With r2SCAN+rVV10, we obtain for monoclinic Ba5P8 (C2/m, No. 12) a bulk modulus of 43 GPa.
Calculations on tetragonal RuTa4 (I4/m, No. 87) with DFT-r2SCAN yield a bulk modulus of 230 GPa.
Calculations on orthorhombic Pd2Ir3La2B4 (Fmmm, No. 69) with DFT-r2SCAN yield a bulk modulus of 190 GPa.
With r2SCAN+rVV10, we obtain for triclinic TaRb2Te3 (P-1, No. 2) a bulk modulus of 14 GPa.
With DFT-r2SCAN, we obtain for tetragonal Ir2Hf2Ca (I4/mmm, No. 139) a bulk modulus of 130 GPa.
Calculations on Zr2TeSe3 (C2/m) with r2SCAN+rVV10 yield a bulk modulus of 30 GPa.
Calculations on tetragonal AlAuTa2 (I4/mmm, No. 139) with DFT-r2SCAN yield a bulk modulus of 191 GPa.
Calculations on monoclinic WSc2C2 (C2/c, No. 15) with DFT-r2SCAN yield a bulk modulus of 158 GPa.
With DFT-r2SCAN, we obtain for tetragonal Sn3ZnAg12 (P4/mmm, No. 123) a bulk modulus of 91 GPa.
With r2SCAN+rVV10, we obtain for trigonal Bi6PdBa2 (P-3m1, No. 164) a bulk modulus of 48 GPa.
Calculations on orthorhombic Au2GeTe3 (Imm2, No. 44) with r2SCAN+rVV10 yield a bulk modulus of 58 GPa.
With DFT-r2SCAN, we obtain for tetragonal Zn2Rh2LaB (P4/mmm, No. 123) a bulk modulus of 134 GPa.
Calculations on Pa2C2S (C2/c) with DFT-r2SCAN yield a bulk modulus of 118 GPa.
Calculations on tetragonal RhYCa2Sr (P4/mmm, No. 123) with DFT-r2SCAN yield a bulk modulus of 34 GPa.
With DFT-r2SCAN, we obtain for cubic NiV6Sb (Pm-3, No. 200) a bulk modulus of 189 GPa.
With DFT-r2SCAN, we obtain for orthorhombic Al3Ca2 (Fdd2, No. 43) a bulk modulus of 47 GPa.
With DFT-r2SCAN, we obtain for tetragonal Pt2Zr3Hf (P4mm, No. 99) a bulk modulus of 149 GPa.
Calculations on SrLa5Bi6 (C2/m) with r2SCAN+rVV10 yield a bulk modulus of 49 GPa.
Calculations on hexagonal Co6HfSi6 (P6/mmm, No. 191) with DFT-r2SCAN yield a bulk modulus of 222 GPa.
With DFT-r2SCAN, we obtain for monoclinic GaFe3Mn (P2_1/m, No. 11) a bulk modulus of 132 GPa.
With DFT-r2SCAN, we obtain for monoclinic Ga7Zr3 (C2/m, No. 12) a bulk modulus of 107 GPa.
With DFT-r2SCAN, we obtain for layered LiRhO2 (R-3m) a bulk modulus of 135 GPa.
With DFT-r2SCAN, we obtain for gallium arsenide (GaAs) a bulk modulus of 72 GPa. In the lab, it shows a bulk modulus of 75.5 GPa.
Calculations on triclinic C18H10CuN4O4 (P-1, No. 2) with r2SCAN+rVV10 yield a bulk modulus of 21 GPa.